Formula & Symmetry & Method & Result \\
\hline
rubidium thallium chloride (Rb₃TlCl₄) & P4/mmm & r2SCAN+rVV10 & minimum optical phonon frequency at q = 0 32 cm⁻¹; top of the phonon spectrum at Γ with the LO–TO correction applied 180 cm⁻¹; mean wavenumber of the polar vibrational modes 44 cm⁻¹ \\
beta-GaS & P6₃/mmc & r2SCAN+rVV10 & minimum optical phonon frequency at q = 0 23 cm⁻¹; top of the phonon spectrum at Γ with the LO–TO correction applied 366 cm⁻¹ \\
rubidium hafnium arsenide (Rb₂HfAs₂) & Ibam & r2SCAN+rVV10 & minimum optical phonon frequency at q = 0 49 cm⁻¹; top of the phonon spectrum at Γ with the LO–TO correction applied 240 cm⁻¹ \\
K₅NaO₂Cl₂ & Amm2 & r2SCAN+rVV10 & minimum optical phonon frequency at q = 0 32 cm⁻¹; top of the phonon spectrum at Γ with the LO–TO correction applied 430 cm⁻¹ \\
Pb2SnF6 & P2/c & r2SCAN+rVV10 & minimum optical phonon frequency at q = 0 26 cm⁻¹; top of the phonon spectrum at Γ with the LO–TO correction applied 442 cm⁻¹; minimum eigenvalue of the static dielectric tensor 15.66 \\
barium cadmium germanide (BaCdGe) & P6₃/mmc & r²SCAN & minimum optical phonon frequency at q = 0 43 cm⁻¹; maximum zone-center phonon frequency without the nonanalytic correction 174 cm⁻¹ \\
hexagonal Cs₂NaGaF₆ & - & r2SCAN+rVV10 & minimum optical phonon frequency at q = 0 57 cm⁻¹; top of the phonon spectrum at Γ with the LO–TO correction applied 532 cm⁻¹ \\
sodium scandium sulfide (NaScS₂) & R3̄m & r2SCAN+rVV10 & minimum optical phonon frequency at q = 0 152 cm⁻¹; top of the phonon spectrum at Γ with the LO–TO correction applied 390 cm⁻¹ \\
barium magnesium phosphide (BaMg₂P₂) & P3̄m1 & r2SCAN+rVV10 & minimum optical phonon frequency at q = 0 108 cm⁻¹; top of the phonon spectrum at Γ with the LO–TO correction applied 372 cm⁻¹ \\
α-Sr₃(PO₄)₂ & R3̄m & r2SCAN+rVV10 & minimum optical phonon frequency at q = 0 69 cm⁻¹; top of the phonon spectrum at Γ with the LO–TO correction applied 1157 cm⁻¹ \\
KB₂F₇ & C2 & r2SCAN+rVV10 & minimum optical phonon frequency at q = 0 59 cm⁻¹; top of the phonon spectrum at Γ with the LO–TO correction applied 1306 cm⁻¹ \\
Pb₂HgO₂Br₂ & C2/m & r2SCAN+rVV10 & minimum optical phonon frequency at q = 0 52 cm⁻¹; top of the phonon spectrum at Γ with the LO–TO correction applied 580 cm⁻¹; minimum eigenvalue of the static dielectric tensor 15.54 \\
KNaP₂O₆ & P1 & r2SCAN+rVV10 & minimum optical phonon frequency at q = 0 75 cm⁻¹; top of the phonon spectrum at Γ with the LO–TO correction applied 1339 cm⁻¹ \\
GePSeS2 & P21/c & r2SCAN+D4 & minimum optical phonon frequency at q = 0 48 cm⁻¹; top of the phonon spectrum at Γ with the LO–TO correction applied 587 cm⁻¹; minimum eigenvalue of the static dielectric tensor 8.61 \\
cesium lithium hafnium sulfide (CsLiHf₂S₅) & Cm & r2SCAN+rVV10 & minimum optical phonon frequency at q = 0 29 cm⁻¹; top of the phonon spectrum at Γ with the LO–TO correction applied 427 cm⁻¹ \\
demicheleite-(I) (BiSI) & - & r2SCAN+rVV10 & minimum optical phonon frequency at q = 0 27 cm⁻¹; top of the phonon spectrum at Γ with the LO–TO correction applied 299 cm⁻¹; mean wavenumber of the polar vibrational modes 49 cm⁻¹ \\